First-principles data

We ran hybrid DFT (HSE06) on a neutral strontium interstitial (Sr_i) in Pd8PtSr3 in C2/m, monoclinic (relative to the pure elements, supercell of 36 atoms) (remark: doubtful: it includes the strain energy of another functional's geometry) and found that its defect formation enthalpy ΔHf is 1.56 eV.
When a neutral iron-on-cobalt antisite (Fe_Co) (site 1 of 3) in Co3Fe13 in P4/mmm, tetragonal (Co-rich limit, 32-atom supercell) is calculated with DFT (r2SCAN), the defect formation enthalpy ΔHf is 0.59 eV.
We ran AM05 on a neutral tellurium-on-bismuth antisite (Te_Bi) in BiGeLiTe3 in P3m1, trigonal (relative to the pure elements, supercell of 24 atoms) (remark: doubtful: it includes the strain energy of another functional's geometry) and found that its defect formation enthalpy ΔHf is 1.33 eV.
When a neutral Ge-on-Si antisite (3-fold site) in Si8C7Ge in F-43m (64-atom cell, from the pure elements) is calculated with hybrid DFT (HSE06) (remark: doubtful: it includes the strain energy of another functional's geometry), the defect formation enthalpy ΔHf is 1.20 eV.
We ran DFT-LDA on a neutral oxygen-site vacancy (V_O) (site 4 of 4) in GeHf3O8 in P2/m, monoclinic (relative to the pure elements, supercell of 24 atoms) (remark: doubtful: it includes the strain energy of another functional's geometry) and found that its defect formation enthalpy ΔHf is 7.75 eV.
We ran AM05 on a neutral hydrogen-site vacancy (V_H) in HNi2 in P-3m1, trigonal (Ni-rich limit, 27-atom supercell) (remark: doubtful: it includes the strain energy of another functional's geometry) and found that its defect formation enthalpy ΔHf is 0.25 eV.
We ran DFT (r2SCAN) on a neutral platinum-on-yttrium antisite (Pt_Y) in Pt2YZn in P4/mmm, tetragonal (relative to the pure elements, supercell of 32 atoms) and found that its defect formation enthalpy ΔHf is 2.58 eV.
We ran PET-OMat-S (machine-learned potential) on a neutral strontium-site vacancy (V_Sr) (9-fold site) in AuNSr6 in C2/m, monoclinic (relative to the pure elements, supercell of 32 atoms) and found that its defect formation enthalpy ΔHf is 0.96 eV.